Calculated properties

GGA-PBEsol gives BaBrHSe in Cmc21 an average volume per atom of 29.2 Å^3/atom.
SevenNet-l3i5 (machine-learned potential) gives Cr4FeNb5 in P4/mmm an average volume per atom of 14.8 Å^3/atom.
MACE-MPA-0 (machine-learned potential) predicts that a neutral Li interstitial in Cd5ZnS5Se in Cm (36-atom cell, from the pure elements) has a formation energy of -0.62 eV.
DFT-LDA gives Sb_Ni in rutile-type F2Ni (1 in 8) (remark: doubtful: it includes the strain energy of another functional's geometry) a substitution energy of -0.15 eV.
GGA-PBEsol predicts that a neutral S vacancy (site 5 of 5) in CdZn5S5Te in P3m1 (36-atom cell, from the pure elements) has a formation energy of 3.74 eV.
r²SCAN predicts that Hg_Al (next to 4 As) in Al4As3Ga2N3 in P3m1 (1 in 12) has a substitution energy of 1.87 eV.
r2SCAN+SOC predicts that the (110) surface of MgSr2Zn in P4/mmm (8.2 Å film) has a theoretical VBM–CBM gap of 0.00 eV.
PET-MAD-S 1.6 (machine-learned potential) gives Vac_Zn[0] (site 1 of 2) in CuGaSe4Zn2 in R3m (32-atom cell, from the pure elements) a formation energy of 2.08 eV.